Simulation summary

Q: What does rev-vdW-DF2 give for the band of the antisymmetric Ti-Cl stretch of Cl bonded to Rh and Ti (one mode per cell) at the reacting site after the step TiCl3* → TiCl2* + Cl* (earlier: TiCl4 dissociates at its bond to Cl) on bare rhodium (111) substrate (cell area 1.0 nm²) (remark: such values missed their lab check in r2SCAN+rVV10; the product may have lower forms)?
A: The harmonic wavenumber is 381 cm-1.

Q: What does rev-vdW-DF2 give for the band of the bend of OH bonded to three Y (the lower in wavenumber of 2 such; one mode per cell) at the reacting site after the step O-H* + MoO2Cl2 → O-MoO2Cl* + HCl on bixbyite Y2O3(111) hydroxylated to 3.1 bridging OH groups per nm² (cell area 1.9 nm²) (remark: such values missed their lab check in r2SCAN+rVV10; the product may have lower forms)?
A: The harmonic wavenumber is 481 cm-1.

Q: What does GGA-PBEsol give for the band of the skeletal bend at Al bonded to two Cl and two O (mixed with the In-O stretch of OH bonded to Al and In; one mode per cell) at the reacting site before the step O-H* + O-AlCl2* → (O)2AlCl* + HCl (earlier: AlCl3 monomer binds at O-H and loses Cl as HCl) on amorphous InGaZnO4 surface model (OH coverage = 6.9 nm⁻²) (cell area 1.2 nm²) (remark: such values missed their lab check in r2SCAN+rVV10; one small patch, and a learned potential made the glass; other bonds also changed, which the equation doesn't show; less sure, as it couples to atoms that were held)?
A: The harmonic wavenumber is 442 cm-1.

Task: estimate the rev-vdW-DF2 result for the band of the skeletal bend at CH bonded to two C and two Ta (mixed with the symmetric Ta-C stretch of CH bonded to two C and two Ta; the lower in wavenumber of 2 such; 2 modes per cell) at the reacting site after the step RuCp2 → Ru(C5H5)* + C5H5* on bare tantalum (110) substrate (cell area 1.2 nm²) (remark: such values missed their lab check in r2SCAN+rVV10; the product may have lower forms).
Answer: harmonic wavenumber (intensity-weighted mean) 517 cm-1